Simulation summary

4H-SiC (space group P6₃mc), input structure: variant 1 in space group P63mc | DFT-PBE | energy relative to the R3m structure: 0.01 meV/atom